DFT results

crystal, system, method, remark, result
N DB with two Si back bonds and one Ga back bond near the Si₃N₄/Al₀.₂₅Ga₀.₇₅N interfaces on the polar faces, "1.4 Å into the amorphous Si3N4 from interface 1, the metal face, (0001), of Al0.25Ga0.75N against Si3N4, total charge 0, reaction: N-H + H′2 → N-H′ + HH′", r2SCAN+rVV10, one path at one site in one model; not checked against measurements, energy of the initial state relative to the neutral passivated site alone and H2 in the gas 0.34 eV; energy of the final state relative to the neutral passivated site alone and H2 in the gas 0.34 eV
a Si dangling bond (backed by two Si and one Ge) near the interface of SiO2 on Si0.5Ge0.5(001) strained to Si, "0.8 Å into the Si0.5Ge0.5 from interface 2, total charge 0, reaction: Si-H + H′2 → Si-H′ + HH′", RPBE, one path at one site in one model; the same calculation in HSE06 missed its lab check, energy of the initial state relative to the neutral passivated site alone and H2 in the gas 0.57 eV; energy of the transition state relative to the neutral passivated site alone and H2 in the gas 2.82 eV; energy of the final state relative to the neutral passivated site alone and H2 in the gas 0.95 eV
•Ga≡N3 defect near the Al₂SiO₅/GaN(0001) interface, "0.9 Å into the GaN from interface 1, the Ga face, (0001), of GaN against Al2SiO5, total charge 0, reaction: Ga-H + H′2 → Ga-H′ + HH′", DFT (r2SCAN), one path at one site in one model; not checked against measurements, energy of the initial state relative to the neutral passivated site alone and H2 in the gas 0.98 eV; energy of the transition state relative to the neutral passivated site alone and H2 in the gas 1.91 eV; energy of the final state relative to the neutral passivated site alone and H2 in the gas 1.25 eV
Ga dangling bond (two As and one O neighbours) near the interface of Al₂O₃ on Ga-terminated GaAs(001), "0.8 Å into the GaAs from interface 1, the upper cation-terminated (001) face of GaAs against Al2O3, total charge 0, reaction: among the atoms of Ga-H + H′2, a step that breaks Al-H and H-H and forms Ga-H and H-H", r2SCAN+rVV10, "one path at one site in one model; the start was held apart, and is no minimum; not checked against measurements", energy of the initial state relative to the neutral passivated site alone and H2 in the gas 1.57 eV
Ge DB backed by three Ge atoms near the Ge(001)/GeO₂ interface, "1.5 Å into the Ge from interface 2, total charge 0, reaction: Ge-H + H′2 → Ge-H′ + HH′", DFT (r2SCAN), one path at one site in one model; not checked against measurements, energy of the initial state relative to the neutral passivated site alone and H2 in the gas 0.22 eV; energy of the transition state relative to the neutral passivated site alone and H2 in the gas 2.08 eV; energy of the final state relative to the neutral passivated site alone and H2 in the gas 0.23 eV
•Si≡O3 defect near the SiO₂/Si(110) interface, "4.3 Å into the amorphous SiO2 from interface 2, total charge 0, reaction: Si-H + H′2 → Si-H′ + HH′", r2SCAN+rVV10, one path at one site in one model; the same calculation in HSE06 missed its lab check, energy of the initial state relative to the neutral passivated site alone and H2 in the gas 0.10 eV; energy of the transition state relative to the neutral passivated site alone and H2 in the gas 2.51 eV; energy of the final state relative to the neutral passivated site alone and H2 in the gas 0.02 eV